First-principles data

compound  symmetry  system  functional  magnetic moment per atom [μB/atom]
Co$_{4}$PdPt$_{3}$  Cm, No. 8  +2.25% shear deformation between [100] and [010]  SOGGA  1.13